Compound, Symmetry, System, Method, Remark, Result
O8Rb3Ta(101) slab, I-42m, "terminated by half a layer of Rb, with O beneath", r2SCAN, -, occupied surface-state energy referenced to the valence band top 0.21 eV; scalar surface stress ½ Tr f (positive if tensile) 0.1 N/m
AlBa2LaSe5(010) slab, Cmc21, "LaSe-terminated, with Se beneath", r²SCAN+rVV10, -, occupied surface-state energy referenced to the valence band top 0.45 eV; scalar surface stress ½ Tr f (positive if tensile) 0.3 N/m
orthorhombic perovskite BiInO3(100) slab, Pna21, "O-terminated, with O and Bi beneath", r2SCAN, -, occupied surface-state energy referenced to the valence band top 0.13 eV; depth of empty surface states below the conduction band minimum 0.41 eV; scalar surface stress ½ Tr f (positive if tensile) 1.5 N/m
Ba2Sn(101) slab, Pnma, "BaSn-terminated, with Ba beneath", r2SCAN, -, occupied surface-state energy referenced to the valence band top 0.11 eV; scalar surface stress ½ Tr f (positive if tensile) 0.1 N/m
NiCO3, R-3c, "(10-10) surface, ending in O over NiCO", r²SCAN+U, -, occupied surface-state energy referenced to the valence band top 0.43 eV; depth of empty surface states below the conduction band minimum 0.85 eV; scalar surface stress ½ Tr f (positive if tensile) 0.1 N/m
rock-salt CsF(210) slab, -, "CsF-terminated, with CsF beneath", r2SCAN, -, occupied surface-state energy referenced to the valence band top 0.15 eV; scalar surface stress ½ Tr f (positive if tensile) 0.2 N/m
CdI2-type VI2, P-3m1, "(10-13) surface, ending in I over I, V and I", r²SCAN+U+rVV10, -, occupied surface-state energy referenced to the valence band top 0.21 eV; depth of empty surface states below the conduction band minimum 0.22 eV; scalar surface stress ½ Tr f (positive if tensile) 0.1 N/m
In2S4Te(101) slab, I4/m, "S-terminated, with In, S and Te beneath", r²SCAN+rVV10, -, occupied surface-state energy referenced to the valence band top 0.11 eV; scalar surface stress ½ Tr f (positive if tensile) -0.5 N/m
CuO3Y(010) slab, Pbcm, "YO2-terminated, with Cu beneath", r2SCAN, -, occupied surface-state energy referenced to the valence band top 0.54 eV; scalar surface stress ½ Tr f (positive if tensile) 2.2 N/m
Bi2CoO7S(010) slab, Pbcm, "terminated by half a layer of O, with Co beneath", r²SCAN+U+rVV10, -, occupied surface-state energy referenced to the valence band top 0.19 eV; scalar surface stress ½ Tr f (positive if tensile) -0.5 N/m
B2MgO16S4(20-1) slab, C2/c, "terminated by 2 O, with O beneath", r2SCAN, -, occupied surface-state energy referenced to the valence band top 1.03 eV; scalar surface stress ½ Tr f (positive if tensile) 0.5 N/m
GaHo3S6(110) slab, Cmc21, "S-terminated, with Ho, S and S beneath", r2SCAN, 4f levels left out, occupied surface-state energy referenced to the valence band top 0.86 eV; scalar surface stress ½ Tr f (positive if tensile) 0.4 N/m
cassiterite (O2Sn), -, "(110)-oriented surface, O-terminated, with Sn2O2 beneath", r2SCAN, -, occupied surface-state energy referenced to the valence band top 0.55 eV; scalar surface stress ½ Tr f (positive if tensile) 0.9 N/m
F6PtZn(11-26) slab, R-3, "terminated by 2 F (out of 3 F), with F (out of 3 F) and ZnPt beneath", r2SCAN, -, occupied surface-state energy referenced to the valence band top 0.98 eV; scalar surface stress ½ Tr f (positive if tensile) 0.5 N/m
inverse spinel Fe2MgO4(011) slab, Imma, "terminated by half a layer of Mg, with Fe beneath", r²SCAN+U, -, occupied surface-state energy referenced to the valence band top 0.35 eV; depth of empty surface states below the conduction band minimum 0.19 eV; scalar surface stress ½ Tr f (positive if tensile) -2.3 N/m
CaO8P2Sr2(01-15) slab, R-3m, "O-terminated, with 2 O beneath", r2SCAN, -, occupied surface-state energy referenced to the valence band top 0.32 eV; depth of empty surface states below the conduction band minimum 0.95 eV; scalar surface stress ½ Tr f (positive if tensile) 1.4 N/m
CrLaO6Te(0001) slab, P-31c, "terminated by half a layer of La, with 3 O beneath", r²SCAN+U, -, occupied surface-state energy referenced to the valence band top 0.44 eV; depth of empty surface states below the conduction band minimum 0.43 eV; scalar surface stress ½ Tr f (positive if tensile) -1.5 N/m
chalcopyrite AlGaN2(102) slab, -, "AlGaN2-terminated, with AlGaN2 beneath", r2SCAN, -, occupied surface-state energy referenced to the valence band top 0.36 eV; depth of empty surface states below the conduction band minimum 0.36 eV; scalar surface stress ½ Tr f (positive if tensile) -0.8 N/m
C14H18O12S2Zn(021) slab, P-1, "O-terminated, with 3 H beneath", r²SCAN+rVV10, -, occupied surface-state energy referenced to the valence band top 0.23 eV; scalar surface stress ½ Tr f (positive if tensile) 0.6 N/m
HMnO7P2(001) slab, P21/c, "Mn-terminated, with HO4 beneath", r²SCAN+U, -, occupied surface-state energy referenced to the valence band top 0.52 eV; scalar surface stress ½ Tr f (positive if tensile) -0.9 N/m
CdC12N2H10Br2(100) slab, P-1, "Br-terminated, with H beneath", r²SCAN+rVV10, -, occupied surface-state energy referenced to the valence band top 0.27 eV; scalar surface stress ½ Tr f (positive if tensile) 0.2 N/m
Sr4Zn3F14, P-62m, "(10-10) surface, ending in Zn over 2 F", r2SCAN, -, occupied surface-state energy referenced to the valence band top 0.47 eV; scalar surface stress ½ Tr f (positive if tensile) -0.2 N/m
Sr2ZnN2, I4/mmm, "(101) surface, ending in Sr over N", r2SCAN, -, occupied surface-state energy referenced to the valence band top 0.16 eV; depth of empty surface states below the conduction band minimum 0.41 eV; scalar surface stress ½ Tr f (positive if tensile) 0.0 N/m
Mn2O6SbV(10-1) slab, P21/c, "terminated by half a layer of O, with half a layer of O and O beneath", r²SCAN+U, -, occupied surface-state energy referenced to the valence band top 0.22 eV; depth of empty surface states below the conduction band minimum 0.11 eV; scalar surface stress ½ Tr f (positive if tensile) -0.5 N/m
O3W(100) slab, P212121, "W-terminated, with O beneath", r2SCAN, -, occupied surface-state energy referenced to the valence band top 0.14 eV; scalar surface stress ½ Tr f (positive if tensile) 0.9 N/m
Ga2O4Sr(001) slab, P21/c, "terminated by 3 O, with O beneath", r2SCAN, -, occupied surface-state energy referenced to the valence band top 0.98 eV; depth of empty surface states below the conduction band minimum 0.17 eV; scalar surface stress ½ Tr f (positive if tensile) -1.3 N/m
Ge3Mg2O8(110) slab, C2/m, "O-terminated, with O and Mg beneath", r2SCAN, -, occupied surface-state energy referenced to the valence band top 0.76 eV; depth of empty surface states below the conduction band minimum 0.15 eV; scalar surface stress ½ Tr f (positive if tensile) 1.4 N/m
F12MnSb2(011) slab, P-1, "F-terminated, with F and F beneath", r²SCAN+U+rVV10, -, occupied surface-state energy referenced to the valence band top 0.17 eV; scalar surface stress ½ Tr f (positive if tensile) 0.0 N/m
Ge(100) slab, P43212, "Ge-terminated, with Ge, Ge and Ge beneath", r2SCAN, -, occupied surface-state energy referenced to the valence band top 0.36 eV; depth of empty surface states below the conduction band minimum 0.17 eV; scalar surface stress ½ Tr f (positive if tensile) -0.2 N/m
Al2Bi2Ga2O9(100) slab, Pbam, "Bi-terminated, with Ga beneath", r2SCAN, -, occupied surface-state energy referenced to the valence band top 0.80 eV; scalar surface stress ½ Tr f (positive if tensile) -0.4 N/m
O4SnTi(010) slab, Cm, "O-terminated, with TiSnO2 beneath", r2SCAN, -, occupied surface-state energy referenced to the valence band top 0.20 eV; depth of empty surface states below the conduction band minimum 0.20 eV; scalar surface stress ½ Tr f (positive if tensile) 1.3 N/m
AlMoO4, Cmmm, "(010) surface, ending in O over AlMoO2", r²SCAN+U, -, occupied surface-state energy referenced to the valence band top 0.69 eV; scalar surface stress ½ Tr f (positive if tensile) 1.1 N/m